Formula	Space group	System	Method	Remark	Surface energy [J/m²]	experiment
BAlAsSb	R3m	(11-20) surface, 5.8 Å film	MACE-MPA-0 (machine-learned potential)	doubtful: this method may have relaxed the cell to another structure than the given one	0.46	-
Al6Co	C2/m	(100) surface plane, slab thickness = 12.9 Å	PBE	-	0.73	-
TaSiAs	P4/nmm	(100) surface plane, slab thickness = 8.7 Å	PBEsol	-	2.13	-
NiPtGe2	Pmc2_1	(010) surface plane, slab thickness = 12.1 Å	PET-OMat-S (machine-learned potential)	-	1.45	-
CsCl-type AuY	-	(110) surface plane, slab thickness = 12.7 Å	PBE	-	0.94	-
CuLiS	P4_2/mmc	(101) surface plane, slab thickness = 9.5 Å	r2SCAN	-	0.33	-
WZ InAs	-	(11-20) surface plane, slab thickness = 12.9 Å	PBE	doubtful: it includes the strain energy of another functional's geometry	0.40	InAs (F-43m): surface energy 0.43 J/m² (single crystal, (110) face, indentation)
InGa3AlAs5	Cm	(010) surface, 4.1 Å film	PBE	-	0.45	-